Calculated properties

In5NP2As2 [Cm, monoclinic], neutral In_i, 30-atom cell, from the pure elements by r2SCAN+D3(BJ)-ATM (remark: doubtful: it includes the strain energy of another functional's geometry) → defect formation energy 2.24 eV
Sc2TiVO6 [R3, rhombohedral], neutral v_V, 40-atom cell, from the pure elements by AM05 (remark: not the ground state; doubtful: it includes the strain energy of another functional's geometry) → defect formation energy 1.00 eV
FeCoNiAl [F-43m, cubic], neutral Co_Al, 32-atom cell, from the pure elements by PBEsol → defect formation energy 1.51 eV
Hf2TiNbSi8 [C222], neutral Hf-on-Si antisite (next to 3 Hf, 1 Nb, 9 Si and 1 Ti), 36-atom cell, from the pure elements by HSE06 (remark: doubtful: it includes the strain energy of another functional's geometry) → defect formation energy 1.54 eV
Sn2PtS6, neutral V_S (next to 1 Pt and 2 Sn) in a sheet, 27-atom cell, from the pure elements by PBEsol → defect formation energy 2.01 eV
CsScHgF6 [P312, trigonal], neutral Ne_i, 27-atom cell, from the pure elements by HSE06 → defect formation energy 0.11 eV
CaPd3Bi [Imma], neutral Pd-on-Bi antisite, 30-atom cell, from the pure elements by OFR2 (remark: doubtful: it includes the strain energy of another functional's geometry) → defect formation energy 0.74 eV
Hf3TaNb3C7 [Cm], neutral Hf vacancy (site 3 of 3), 42-atom cell, from the pure elements by r2SCAN+SOC (remark: doubtful: it includes the strain energy of another functional's geometry) → defect formation energy 6.49 eV
Hf5Ti2C7 [C2/m, monoclinic], neutral V_C (site 4 of 4), 42-atom cell, from the pure elements by r²SCAN → defect formation energy 0.96 eV
Zr2Mo2C3 [R3m, rhombohedral], neutral V_Mo (3-fold site), 28-atom cell, from the pure elements by HSE06 (remark: doubtful: it includes the strain energy of another functional's geometry) → defect formation energy 2.64 eV
ordered Cd0.125Zn0.875Se0.125Te0.875 [Pm, monoclinic], neutral H_i, 32-atom cell, from the pure elements by PBEsol (remark: doubtful) → defect formation energy 1.85 eV
In6NAs5 [P3m1, trigonal], neutral In_As (site 5 of 5), 36-atom cell, from the pure elements by PET-OMAD-S (machine-learned potential) → defect formation energy 1.99 eV
Nb2CN [P-6m2, hexagonal], neutral V_Nb (next to 6 N), 32-atom cell, from the pure elements by PBEsol+D3(BJ)-ATM → defect formation energy 3.92 eV
B6P5Sb [Cm, monoclinic], neutral Cu_i, 48-atom cell, from the pure elements by PET-OMAD-S (machine-learned potential) → defect formation energy 3.25 eV
ordered Hf0.5Ti0.5Ir2Zn [P4/mmm, tetragonal], neutral V_Zn (site 1 of 2), 32-atom cell, from the pure elements by HSE06 (remark: doubtful: it includes the strain energy of another functional's geometry) → defect formation energy 2.70 eV
Sc3Si5 [P31m, trigonal], neutral Sc_i, 24-atom cell, Sc-rich by TM (remark: doubtful: it includes the strain energy of another functional's geometry) → defect formation energy 1.50 eV
Ge3PO4F3 [P1, triclinic], neutral F_i, 33-atom cell, from the pure elements by WC (remark: doubtful: it includes the strain energy of another functional's geometry) → defect formation energy -1.79 eV
SrMg8Zn4 [C2/m], neutral Mg-on-Zn antisite, 26-atom cell, from the pure elements by HSE06 (remark: doubtful: it includes the strain energy of another functional's geometry) → defect formation energy 0.40 eV
ordered In0.875Ga0.125Se, neutral Ga_Se (site 3 of 4) in a sheet, 32-atom cell, from the pure elements by PBEsol → defect formation energy 3.04 eV
SrMg4Zn [Pmma], neutral Mg vacancy (next to 8 Mg, 2 Sr and 2 Zn), 24-atom cell, from the pure elements by HSE06 (remark: doubtful: it includes the strain energy of another functional's geometry) → defect formation energy 0.87 eV
Au4InSb [P2/c], neutral In-on-Au antisite (site 2 of 2), 24-atom cell, from the pure elements by r2SCAN+D4+SOC (remark: doubtful: it includes the strain energy of another functional's geometry) → defect formation energy -0.02 eV
WPt6Au [P4/mmm], neutral Pt vacancy (next to 4 Au and 8 Pt), 32-atom cell, from the pure elements by r²SCAN → defect formation energy 1.02 eV
ordered In0.25Ga0.25Al0.5P [I-4, tetragonal], neutral In_i, 32-atom cell, from the pure elements by PBEsol → defect formation energy 4.44 eV
CrCo3 [P63/mmc, hexagonal], neutral V_Co, 24-atom cell, Co-rich by r²SCAN (remark: doubtful) → defect formation energy -1.17 eV
MgInBi [Pnma, orthorhombic], neutral In_Bi, 24-atom cell, from the pure elements by r2SCAN+SOC (remark: doubtful: it includes the strain energy of another functional's geometry) → defect formation energy 0.35 eV
Cs2CuMnCl6 [I4/mmm, tetragonal], neutral V_Cs, 30-atom cell, from the pure elements by r2SCAN+rVV10 (remark: doubtful) → defect formation energy 5.08 eV
Au8Ag3Ga2 [Cmmm, orthorhombic], neutral Au_Ag (10-fold site), 26-atom cell, from the pure elements by r2SCAN+SOC (remark: doubtful: it includes the strain energy of another functional's geometry) → defect formation energy 0.13 eV
Pt2AuCu9 [P4/mmm, tetragonal], neutral V_Cu (site 2 of 4), 48-atom cell, from the pure elements by r²SCAN → defect formation energy 1.39 eV
Ti2MoC2Si [P3m1, trigonal], neutral Mo_Ti (site 3 of 4), 48-atom cell, from the pure elements by GAM (remark: doubtful: it includes the strain energy of another functional's geometry) → defect formation energy 1.16 eV
LaAu4Ga3 [P4/mmm, tetragonal], neutral Au_i, 32-atom cell, from the pure elements by PET-OMat-S (machine-learned potential) → defect formation energy 0.14 eV
ZrTi2Se6, neutral V_Ti in a sheet, 27-atom cell, from the pure elements by r2SCAN+D3(BJ) (remark: doubtful: it includes the strain energy of another functional's geometry) → defect formation energy 5.28 eV
TaW2SnS8 [Imm2, orthorhombic], neutral Li_i, 24-atom cell, from the pure elements by rVV10 (remark: doubtful: the cells may differ in a second way, such as a distortion that only some of them made, so their differences needn't come from the stated change) → defect formation energy -1.74 eV